WRuCoNi (space group Pmmm), +3% biaxial strain in the (001) plane, other dimensions held | hybrid DFT (HSE06) | density of states within about 0.2 eV of the Fermi level: 0.455 states/eV per atom | spin polarisation near the Fermi level: 22.25 % | largest spin moment on one atom: 2.061 μB | energy relative to the unstrained cell: 39.27 meV/atom | mean in-plane stress, positive in tension: 15.29 GPa
TaSiC2 (space group Pmn21) | DFT (LDA) | density of states within about 0.2 eV of the Fermi level: 0.387 states/eV per atom
HfNi2Si2 (space group I4/mmm, No. 139) | r2SCAN-L | density of states within about 0.2 eV of the Fermi level: 0.526 states/eV per atom
TaMo3 (space group Immm, No. 71), +3% [010]/[001] shear strain | DFT (r2SCAN) | density of states within about 0.2 eV of the Fermi level: 0.443 states/eV per atom | mean Fermi velocity: 7.537 10⁵ m/s | energy relative to the unstrained cell: 6.857 meV/atom | shear stress: 4.575 GPa